1. a single Ti adatom at a B step (with a triangular microfacet) of Pt(111): transition-state theory on RPBE with PBEsol's prefactor (remark: the same calculation in r2SCAN+rVV10 missed its lab check on barriers; the adatom is metastable, as it's lower once it enters or rearranges the surface; the program warned about an electronic state) hop frequency per pathway along the bottom of the step at 25 °C 1.4e+07 s⁻¹, hop frequency per pathway along the bottom of the step at 100 °C 1.5e+08 s⁻¹, hop frequency per pathway along the bottom of the step at 250 °C 2.3e+09 s⁻¹, hop frequency per pathway along the bottom of the step at 400 °C 1.1e+10 s⁻¹
2. neutral hydrolysis in water of the Y–O bond in the Y silicate cluster model Y(OH)2(H2O)–OSi(OH)3, pure-water hydrolysis, 3 explicit water molecules added: ωB97M-V/SMD//B3LYP-D4 (remark: this method missed its lab check; includes the metal's uptake of water; the metal may hold too few waters; forms with a further bridge, which can be much lower, were left out) Gibbs energy of the activated complex for yttrium–oxygen bond rupture minus that of the isolated reactants at 25 °C -13.5 kJ/mol
3. zinc-blende GaAs, silicon-beryllium pair (Si_Ga–Be_Ga), charge 0, atom: Be with 4 As at 2.28 to 2.34 Å, part of the defect: PBEsol ΔSCF on r2SCAN geometries (remark: such values missed their lab check, which had only other elements; one k-point can split like atoms by about 0.3 eV; less sure, as charge may have moved towards the hole) Be 1s core-level shift with respect to Be_Ga in the -1 charge state 0.29 eV
4. fluorine at the site of an oxygen dangling bond backed by one Si near the a-SiO2/ML MoS2 interface, z = 1.5 Å into amorphous SiO2, with z = 0 at interface 1: r2SCAN+rVV10 (remark: one site in one model; not checked against measurements) passivation reaction energy (negative if exothermic) exchanging atoms with F2 molecules and O2 molecules (Fermi level at mid-gap of monolayer MoS2) -2.53 eV
5. diffusion of V_Rh along the Σ3 (111) symmetric tilt grain boundary with a [1-10] tilt axis in CsCl-type RhAl: DFT (r2SCAN) (remark: not checked against measurements) E_segr vs the same defect in bulk RhAl (<0 = bound) -0.12 eV
6. uncharged aqueous species [Pt(C2H4NO2)(OH)3(H2O)], octahedral, singlet, ligand bound by 1 amine N and 1 carboxyl O; ligand, in any protonation state: glycinate: ωB97M-V/SMD//B3LYP-D4 with no outer waters WBI(Pt–O_carboxyl) 0.35, Wiberg index of the platinum–amine nitrogen bond 0.40, minimum Pt–OH Wiberg bond order 0.50, largest Wiberg index between platinum and any coordinated OH⁻ 0.61, Wiberg bond order between Pt and coordinated water 0.27
7. aqueous cleavage of the Ge-Ge bond of Ge(OH)-Ge at a corner of a ten-atom cage cut from germanium and capped with H, as on a (111) face (a cluster model of germanium) by HF, 3 extra explicit H2O, [etchant] = 1 M, associative pathway: ωB97M-V/SMD//B3LYP-D4 (remark: this method missed its lab check; no saddle was found, so a constrained structure stands in for it) relative Gibbs energy of TS2 (Ge-Ge cleavage, 25 °C, separated reactants = 0) 130.1 kJ/mol
8. bare RuAl(110), ordered monolayer of the phosphonic acid C12H27O3P (R-PO(OH)2 → RPO3H* + ½ H2, R = dodecyl), 3.99 molecules per nm², 1 per cell: r2SCAN+rVV10 on rev-vdW-DF2 geometries (remark: this kind of calculation missed its lab check; r2SCAN+rVV10's magnetism here may be an artefact; such changes were mostly too negative) work-function modification Δϕ due to the coating -1.90 eV
9. amorphous Ga-Zn oxide (Ga:Zn = 5:1), Zn atom (bonded to 4 O and 1 H; to 5 O without the defect; 2.11 Å from the defect) at an O vacancy holding one H (charge +1; as H on metal; the missing O was bonded to 2 Ga and 1 Zn; nearest metals Ga at 1.6 Å, Zn at 2.3 Å, Ga at 2.8 Å, Ga at 2.8 Å and Ga at 3.2 Å): DFT (r2SCAN) (remark: such values missed their lab check; a learned potential made the glass) C_Q (e²qQ/h) of ⁶⁷Zn -16.1 MHz, EFG asymmetry parameter η 0.86
10. CoCl2 + N2H4 → Co(NH2)2Cl2 (gas phase, oxidative addition): ωB97M-V//ωB97X-D3(BJ) (remark: this method missed its lab check on transition metals' reaction enthalpies; a ground state's spin is unsure) ΔHr(T = 298 K) 63.5 kJ/mol, reaction Gibbs energy ΔrG at 100 °C and 1 bar 108.1 kJ/mol, reaction Gibbs energy ΔrG at 200 °C and 1 bar 119.8 kJ/mol, reaction Gibbs energy ΔrG at 300 °C and 1 bar 131.0 kJ/mol, reaction Gibbs energy ΔrG at 400 °C and 1 bar 141.9 kJ/mol
11. the (305)[010] symmetric tilt grain boundary in C11b WSi2: PBEsol + SOC + Landauer transport (remark: the same calculation in r2SCAN missed its lab check on pure metals' clean boundaries; a lower structure may exist; sensitive to the cell, as the crystal has few channels) resistance–area product (RA) 10.5 fΩ m², mean electron reflection probability 62.8 %, G/A (Landauer) 0.05952 ×10¹⁵ S/m²
12. ferroelectric orthorhombic HfO2, magnesium-lanthanum pair (Mg_Hf–La_Hf), charge-state-specific ground-state geometry: DD-r2SCAN (remark: the supercell may bias an open shell's anisotropy; not checked against measurements) slope of the defect formation energy versus biaxial strain in the (001) plane (tensile positive) for charge state 0 -154 meV/%, strain derivative of the defect formation energy under uniaxial tension along [100], charge state 0 60 meV/%
13. (110) MgF2, reaction Mg* + en(g) → Mg(en)* (en = ethylenediamine) at a top Mg atom (originally bonded to 5 F), periodic surface cell, 1.58 nm² in area: RPBE//r2SCAN+rVV10 (remark: not checked against measurements) energy change on ligand uptake -1.45 eV
14. CH3CH(CH3)NCC* dissociation into CH3CH(CH3)N* and C2* on the Co/Si-terminated CoSi2(110) surface: harmonic transition-state theory on r2SCAN+rVV10//rev-vdW-DF2 (remark: the same calculation in rev-vdW-DF2 missed its lab check on barriers) 200 °C forward rate constant, log10(k/s⁻¹) 7.8, 300 °C forward rate constant, log10(k/s⁻¹) 8.8, 400 °C forward rate constant, log10(k/s⁻¹) 9.5, log10(k_rev/s⁻¹) at 300 °C, per site at unit coverages 2.7
15. the gas-phase protolysis SiHCl(CH3)2 + HCl → SiHCl2CH3 + CH4: transition-state theory with Eckart tunneling on ωB97M-V//ωB97X-D3(BJ) (remark: this method missed its lab check on rates) log10 of the bimolecular rate constant in cm³/(molecule·s) at 100 °C (high-pressure limit) -35.3, log10 of the bimolecular rate constant in cm³/(molecule·s) at 200 °C (high-pressure limit) -30.6, log10 of the bimolecular rate constant in cm³/(molecule·s) at 300 °C (high-pressure limit) -27.6, log10 of the bimolecular rate constant in cm³/(molecule·s) at 400 °C (high-pressure limit) -25.4
16. interstitial H near the interface of Si3N4 on the polar faces of GaN, 2.7 Å into the amorphous Si3N4 from interface 1, the Ga face, (0001), of GaN against Si3N4, bonded to 1 N at charge +2, bonded to 1 Si at charge -1: hybrid DFT (HSE06) (remark: one site in one model; the defect moves or rebonds away from this site; its depth differs with its charge; this method missed its lab check; includes rebonding) offset ΔQ of the potential energy minima in the configuration coordinate diagram, +1/-1 6.6 amu^½ Å
17. the aqueous conversion of [Ce(C4H4O6)(OH)(H2O)5] (distorted pentagonal bipyramidal, doublet, ligand bound by 1 carboxyl O, protonated at alcohol O ×2) to [Ce(C4H4O6)(OH)(H2O)4] (dodecahedral, doublet, ligand bound by 1 alcohol OH and 2 carboxyl O, protonated at alcohol O and coordinated alcohol O), balanced by liquid water; ligand, in any protonation state: L-tartrate: ωB97M-V/SMD//B3LYP-D4 with no outer waters (remark: not checked against measurements) standard Gibbs energy change (ΔG°, 25 °C) -3.6 kJ/mol
18. Hf0.5Zr0.5O2 (polar orthorhombic, No. 29) doped with Ca and Ta on 6.25% and 12.5% of the cation sites respectively, cell relaxed to zero stress, single Hf13Zr13Ta4Ca2O64 SQS, all units switched together via the tetragonal structure: DFT (LDA) (remark: not checked against measurements; the tetragonal structure is distorted) ferroelectric switching barrier 47.7 meV per formula unit, energy difference between the reversed and initial states at fixed dopant positions -13.5 meV per formula unit, c-axis spontaneous polarization, half the polarization change on switching 56.1 μC cm⁻²
19. In3 cluster adsorbed on clean TiC(100), energetically preferred flat adsorption geometry: r2SCAN+rVV10 d_min(In-In) in the cluster 3.15 Å, closest contact with a surface C atom 2.68 Å, Σq_Bader over the cluster atoms 0.66 e, net Hirshfeld spin moment of the cluster 0.0 μB, adhesion energy relative to the free cluster frozen in its supported geometry (positive = bound) 4.81 eV
20. Mo((CH3)3CN)2(N(CH3)2)2 adsorbed on Si-terminated tetragonal MoSi2(112) precovered with 1.8 (CH3)3CN per nm², slab area 1.65 × 10⁻¹⁴ cm² per cell: r2SCAN+rVV10//rev-vdW-DF2 (remark: the same calculation in rev-vdW-DF2 missed its lab check on clean surfaces; the surface itself rearranges) binding energy to the surface (negative if bound) -2.16 eV, ΔΔE_ads vs. clean surface (positive = weaker binding) 1.31 eV
21. bilayer of a-HfO2 on top of a-InGa3Zn2O8, Ga atom (bonded to 2 O at 1.83 to 1.85 Å and 2 N at 1.87 to 1.99 Å; bonded to the added N; 1.0 Å into the amorphous InGa3Zn2O8 from the interface) at an O vacancy with 2 N in place of 2 O beside it (charge 0; 0.2 Å into the amorphous InGa3Zn2O8 from the interface) in a stack: r2SCAN ΔSCF on HSE06 geometries (remark: atoms' shifts narrowly missed their lab check; one small model of the interface; includes a wider rearrangement of the stack; atoms move off their sites) change in the same atom's Ga 2p binding energy on introducing the defect -0.42 eV
22. Ga-Zn-O in the amorphous phase (Ga:Zn at. ratio 1:1), Ga atom (bonded to 4 O at 1.81 to 1.90 Å), pristine structure from quench run 7: HSE06 on r2SCAN geometries (remark: such values missed their lab check; a learned potential made the glass) ⁷¹Ga quadrupolar coupling constant C_Q 22.8 MHz
23. wurtzite AlN (P6_3mc, #186), oxygen-oxygen pair (O_N–O_N), charge +1, spin 1/2, about Cs symmetry, nucleus: O with 4 Al at 1.87 to 2.00 Å, part of the defect, 2.0 Å from the atom with the most spin, mean of 2 alike: DD-PBE0 on HSE06 geometries (remark: this charge is never the stable one) ¹⁷O isotropic hyperfine coupling constant -180 MHz, ¹⁷O anisotropic hfi parameter (A∥ − a)/2 -9.45 MHz, ¹⁷O quadrupolar coupling constant CQ -0.64 MHz, spin-up minus spin-down electron count in the atom's Voronoi cell 0.095 electrons
24. five-coordinate site of CrF3(01-12), reaction Cr* + F* + H(Me2amd)(g) → Cr(Me2amd)* + HF(g) (Me2amd = N,N'-dimethylacetamidinate) at a top Cr atom (originally bonded to 5 F), periodic surface cell, 1.27 nm² in area: rev-vdW-DF2//r2SCAN+rVV10 (remark: not checked against measurements; its electronic state is in doubt) energy change on ligand uptake -1.53 eV